Simulation summary

crystal  space group  system  theory  remark  surface energy [J/m²]
LiCu15InB15S32  #1  (0 1 -1) surface plane  r2SCAN meta-GGA  -  0.40
NiRhBi4  P2/m  (001) surface, no spin  r²SCAN+rVV10  -  0.96
BeZnGe2As4  #82  (1 0 1) surface plane  r2SCAN meta-GGA  may be polar  0.97
BC18O2F15  #2  (1 0 0) surface plane  r²SCAN+rVV10  -  0.10
NaSr3SbO6  C2/c  (11-1) surface  r2SCAN meta-GGA  -  0.69
Y3IrO  Cmcm  (130) surface  r2SCAN meta-GGA  -  1.07
praseodymium aluminum oxide (PrAlO3)  #74  (0 0 1) surface plane  r2SCAN meta-GGA  -  1.78
Mg5Te4Se  #160  (01-18) surface plane  r²SCAN+rVV10  perhaps lowered by a distortion  0.57
Co9GeSi2  Pmmn  (001) surface  r2SCAN meta-GGA  -  1.60
calcium platinum oxide (CaPt3O6)  #65  (0 2 1) surface plane  r2SCAN meta-GGA  -  1.18
B4As3S4  #149  (0001) surface plane  r²SCAN+rVV10  -  0.11
LiMgZnAlS4  #82  (1 1 2) surface plane  r2SCAN meta-GGA  -  0.79